First-principles data

With RPBE at r2SCAN's lattice, we obtain for the complex formed by a Li atom occupying a Zn lattice site and a Li atom occupying a Zn lattice site (Li_Zn–Li_Zn) in zinc-blende SeZn (charge state 0, Cs symmetry) an average Li–Se bond length over 2 neighbors, defect's Li with the shorter nearest-Se distance, 64-site supercell, single k-point of 2.348 Å and an average Li–Se bond length over 3 neighbors, defect's Li with the longer nearest-Se distance, 64-site supercell, single k-point of 2.439 Å.